Simulation summary

Formula	Space group	Method	Main peak of electron energy loss by TDDFT [eV]
MgMoO4·H2O	P-1	time-dependent r2SCAN	21.9